Computed values

Compound  Space group  Case  Functional  Shortest bromine-tungsten distance [Å]  Shortest bromine-nitrogen distance [Å]  Br–vacancy distance (vacancy on the nearest ideal N site) [Å]  Distance from Br to the nearest W vacancy [Å]
N1 W1  Pm-3m  one Br atom captured by the W monovacancy, Br adjacent to 3 W and 7 N, with off-site displacement of host N  r2SCAN  2.38  2.69  0.41  1.6